First-principles data

Crystal, Space group, Case, Functional, Remark, Result
Mg2ZnN2, "I4/mmm, #139", T/K = 600, r²SCAN, -, κ_lat (a axis) 7.6 W/(m·K); lattice thermal conductivity along the b axis 7.6 W/(m·K); c-axis phonon thermal conductivity kph 9.8 W/(m·K)
Zn4B6O13, "I-43m, #217", holes, HSE06 + SOC, -, Seebeck coefficient at 600 K and a carrier concentration of 1e+18 cm⁻³ 836 uV/K; Seebeck coefficient at 600 K and a carrier concentration of 1e+19 cm⁻³ 637 uV/K; Seebeck coefficient at 600 K and a carrier concentration of 1e+20 cm⁻³ 439 uV/K; Seebeck coefficient at 600 K and a carrier concentration of 1e+21 cm⁻³ 240 uV/K
Cu4MnSi2S7, "C2, #5", -, HSE06, -, optical dielectric constant 6.28; refr. index 2.51; n_max − n_min 0.031; below-gap reflectance 0.185; electronic polarizability 38.2 Å³ per formula unit
Zn2MnO4, "P4_322, #95", -, r²SCAN+U, without LO-TO splitting, highest-frequency Γ mode without LO–TO splitting 686 1/cm
CrVO3, "R-3, #148", -, r²SCAN+U, -, 1D u_rms(Cr) at 298 K 0.053 angstrom; 1D u_rms(V) at 298 K 0.055 angstrom; 1D u_rms(O) at 298 K 0.065 angstrom
ZnAu2F8, P21/c, at 300 K, r²SCAN, -, median mean free path of heat-carrying phonons 11 nm; κ-weighted median phonon speed 1.4 km/s; median lifetime of heat-carrying phonons 7.0 ps
LaZnAsO, R-3m, at 300 K, r²SCAN, -, cubic force at classical thermal amplitudes (% of harmonic) 18; percentage contribution of four-phonon processes to the scattering of heat-carrying phonons 6; 100 × κC/(κP + κC) 2
MgZn3F8, Cm, holes, r²SCAN + SOC, -, peak relaxation-time-normalized power factor at 300 K 9.7 ×10¹⁰ W/(m K² s); peak relaxation-time-normalized power factor at 600 K 16 ×10¹⁰ W/(m K² s); peak relaxation-time-normalized power factor at 900 K 20 ×10¹⁰ W/(m K² s)
epsilon-silver vanadium oxide, -, -, r²SCAN, -, static εr 33.7
FePSe, "P2_1/c, #14", -, r²SCAN, -, 1D u_rms(Fe) at 298 K 0.051 angstrom; 1D u_rms(P) at 298 K 0.061 angstrom; 1D u_rms(Se) at 298 K 0.055 angstrom
ordered Hg0.5Cd0.5Te0.5Se0.5, "R3m, #160", conduction electrons, HSE06 + SOC, -, Seebeck coefficient at 600 K and a carrier concentration of 1e+18 cm⁻³ -122 uV/K; Seebeck coefficient at 600 K and a carrier concentration of 1e+19 cm⁻³ -86 uV/K
Mg2Rh5AlB2, P4/mbm, electrons, r²SCAN + SOC, "The undoped crystal's own electrons and holes change the coefficient by 10 μV/K or more up to 10²¹ per cm³ at 300 K, up to 10²¹ at 600 K and up to 10²¹ at 900 K, and the second set's often at heavier doping and lower temperature too. Those values, of which some even have their sign reversed, hang on the overlap, and on giving electrons and holes the same relaxation time. r2SCAN can close a real gap", Seebeck coefficient at 900 K and a carrier concentration of 1e+18 cm⁻³ 23 uV/K; Seebeck coefficient at 900 K and a carrier concentration of 1e+19 cm⁻³ 23 uV/K; Seebeck coefficient at 900 K and a carrier concentration of 1e+20 cm⁻³ 23 uV/K; Seebeck coefficient at 900 K and a carrier concentration of 1e+21 cm⁻³ 26 uV/K
caesium hexafluoroplatinate(IV), "P-3m1, #164", holes, HSE06 + SOC, "The holes are so heavy that they may hop rather than move in bands, which the calculation assumes", Seebeck coefficient at 600 K and a carrier concentration of 1e+18 cm⁻³ 805 uV/K; Seebeck coefficient at 600 K and a carrier concentration of 1e+19 cm⁻³ 607 uV/K; Seebeck coefficient at 600 K and a carrier concentration of 1e+20 cm⁻³ 408 uV/K; Seebeck coefficient at 600 K and a carrier concentration of 1e+21 cm⁻³ 203 uV/K
L12 MnPd3, -, -, PBEsol, -, electrical resistivity along the a axis at 300 K 14 uOhm cm; c-axis resistivity at 300 K 35 uOhm cm
KSmGeSe4, P21, -, r²SCAN+rVV10 and r²SCAN, -, second-order elastic constant C46 0.7 GPa
Sc2O2(SeO3), P21/c, -, r²SCAN, -, Sc phonon band center 285 1/cm; Se phonon band center 261 1/cm; O phonon band center 432 1/cm